triclinic AgOF (space group P-1, no. 2) was studied in HSE06 with spin-orbit coupling where it matters, averaged at 300 K, over all directions (remark: without spin-orbit coupling), where its mean hole mass in HSE06 equals 1.31 mₑ. monoclinic Cu2Ga2SeS3 (space group C2, no. 5) was studied in HSE06 with spin-orbit coupling where it matters, averaged at 300 K, over all directions, where its mean hole mass in HSE06 equals 0.70 mₑ. chalcopyrite silver aluminum diselenide (space group I-42d, no. 122) was studied in HSE06 with spin-orbit coupling where it matters, averaged at 300 K, over all directions, where its mean hole mass in HSE06 equals 0.93 mₑ. Within HSE06 with spin-orbit coupling where it matters, averaged at 300 K, over all directions, monoclinic AgRhS2 (space group P21/m, no. 11) is found to have a mean hole mass in HSE06 of 1.94 mₑ. Within HSE06 with spin-orbit coupling where it matters, averaged at 300 K, over all directions, orthorhombic Sr2Si (space group Pnma) (carriers: holes) is found to have a mean hole mass in HSE06 of 0.669 mₑ. Within HSE06 with spin-orbit coupling where it matters, averaged at 300 K, monoclinic Ga2Se5 (space group C2/m, no. 12) is found to have a mean hole mass in HSE06 of 0.47 mₑ. Within HSE06 with spin-orbit coupling where it matters, averaged at 300 K, over all directions, Ti8O13 (space group R-3) is found to have a mean hole mass in HSE06 of 0.83 mₑ. tetragonal Sr2Zn3As2O2 (space group I4/mmm, no. 139) was studied in HSE06 with spin-orbit coupling where it matters, averaged at 300 K, over all directions, where its mean hole mass in HSE06 equals 0.51 mₑ.